Simulation summary

[PBEsol] AlNi2Pt6, film, in (001) orientation,, about 8 Å thick, orientation given in the ordered crystal's axes, with palladium in place of the outermost platinum: work function = 4.83 eV
[HSE03] NiPt3 (space group R-3m), (11-20) surface, 6.8 Å thick film: net moment = 0.44 μB per atom